1. alpha-Al2O3 (R-3c), C on Al's site, charge +3, C1 but nearly C3 symmetry, local vibrational mode: the 2nd highest of 3: DFT-r2SCAN fractional contribution of the defect's carbon atom to the kinetic energy of the mode 0.75, highest single-atom kinetic energy fraction of the mode among 3 O neighbors at 1.30 Å from the defect C atom 0.14, fraction of the mode's kinetic energy on an O atom 1.30 Å from the defect's C (2nd largest fraction among 3 such atoms) 0.06, fraction of the mode's kinetic energy on an O atom 1.30 Å from the defect's C (3rd largest fraction among 3 such atoms) 0.03, angle of the mode eigenvector to the crystallographic c axis at the defect's carbon atom 88 degrees
2. amorphous Si44N62H26 (a model of SiN:H at 20 at.% H concentration), reaction Si-N + HF → Si-F + H-N of one molecule with one Si-N bond, for cleavage of one 1.86 Å bond chosen for its low final-state energy, with attack on Si bound to 4 N and the leaving N bridging 3 Si at 120° and 128° to the cleaved bond: rev-vdW-DF2 on r2SCAN+rVV10 geometries (remark: the same calculation in r2SCAN+rVV10 missed its lab check on reaction energies; the glass is a bond-switching model) reaction energy relative to the gas-phase molecule and the pristine glass (negative = exothermic) -1.48 eV
3. amorphous 1:3:6 indium-gallium-zinc oxide, O atom (bonded to 1 In and 3 Zn; 2.68 Å from the defect) at interstitial H (charge -1; as H on metal; nearest metals Ga at 1.6 Å, Zn at 1.9 Å, Zn at 2.6 Å, Ga at 2.7 Å and Ga at 3.1 Å): DFT-r2SCAN (remark: such values missed their lab check; a learned potential made the glass; usually not the lowest form at this charge) nuclear quadrupole coupling constant C_Q of ¹⁷O 2.39 MHz, η (EFG) 0.78
4. substitutional Mg on Si sites at the (011) twin boundary in C54 TiSi2, coverage of 3.53 solute atoms per nm², with c the longest axis and a the shortest: r2SCAN + Landauer transport (remark: this method missed its lab check on pure metals' clean boundaries; the solute hardly binds there; the solute's site lies off the boundary plane; may not be converged) excess specific resistance relative to the clean boundary 0.804 fΩ m², areal resistance 1.63 fΩ m², mean electron reflectance 49.9 %, area-normalised Landauer conductance, G/A 0.3062 ×10¹⁵ S/m²
5. gas-phase reaction Ca(MeCp)2 → Ca(MeCp) + MeCp: a collision-limit estimate on ωB97M-V//PBE0-D3(BJ) (remark: not checked against measurements) log10 k∞ (s⁻¹), upper bound, 200 °C -22.8, log10 k∞ (s⁻¹), upper bound, 300 °C -15.3, log10 k∞ (s⁻¹), upper bound, 400 °C -10.0
6. an O vacancy with added H near the interface of amorphous HfO2 on amorphous In3GaZn2O8, 2.9 Å into the amorphous In3GaZn2O8 from interface 1: DFT-HSE06 (remark: one site in one model; includes a wider rearrangement of the stack; a lower structure may be missing; the passivant doesn't stay bonded at the defect; its depth differs with its charge; not checked against measurements) energy to release H to an interstitial site 6.3 Å into amorphous In3GaZn2O8, Fermi level at the VBM of amorphous In3GaZn2O8 -0.18 eV, Eb (positive if bound) vs. interstitial H 6.3 Å into amorphous In3GaZn2O8, EF at mid-gap of amorphous In3GaZn2O8 -0.18 eV, binding energy of H relative to interstitial H at 6.3 Å into the amorphous In3GaZn2O8, positive for bound, EF at the a-In3GaZn2O8 CBM -0.18 eV
7. a vacancy of Ga in free-standing monolayer GaSe: DFT-HSE06 (remark: not checked against measurements) neutral defect formation energy relative to bulk Ga 3.14 eV, E^f(q = 0) at the Ga-rich limit 3.14 eV, E^f(q = 0) at the Se-rich limit 1.73 eV
8. wurtzite gallium nitride, Ta substitutional on Ga (Ta_Ga), most stable geometry for each charge state: DFT-HSE06 (remark: not checked against measurements) lowest eigenvalue of the elastic dipole tensor in charge state +1, with the Fermi level at the VBM (positive for lattice expansion) 2.9 eV, median eigenvalue of Pij for q = +1 and EF = Ev (positive = lattice expansion) 8.4 eV, maximum eigenvalue of the elastic dipole tensor Pij for q = +1 and EF = E_VBM (positive = expansive) 11.3 eV